{"formula": "Ga4Al4AsPSb6", "sg": "Cm", "xc": "PET-OMAD-S (machine-learned potential)", "average volume per atom [Å³ per atom]": 27.0}
{"formula": "Fe₆YSi₆", "sg": "P6/mmm", "case": "Sn substitutional on Si (site 2 of 3), 1 in 18", "xc": "GGA-PBEsol", "DOS near EF (about ±0.4 eV) [states/eV per atom]": 0.808, "spin polarization near the Fermi level [%]": -47.96, "total magnetization of the cell [μB]": 19.89, "largest single-site spin moment (m_max) [μB]": 1.236}